Computed values

Q: What does DFT (LDA) give for the (110) β-nickel hydride surface (3.9 Å film) (remark: doubtful: it includes the strain energy of another functional's geometry)?
A: The surface energy σ is 2.28 J m⁻².